Calculated properties

Ga2AlPAs2 in P3m1, (11-20) surface, 7.9 Å film / DFT (LDA) / E_vac − E_CBM: 4.25 eV
tetragonal AgCuAl2 intermetallic in P4mm / DFT-PBEsol / density of states within about 0.2 eV of the Fermi energy: 0.365 states/eV per atom / average electron speed at the Fermi level: 8.565 10⁵ m/s
(001)-oriented rock-salt RbCl surface in Fm-3m, 9.8 Å film / DFT-PBEsol / ionisation energy: 6.05 eV
triclinic Sn2S2SeTe in P1 / optB88-vdW / density of states within about 0.4 eV of the Fermi energy: 0.171 states/eV per atom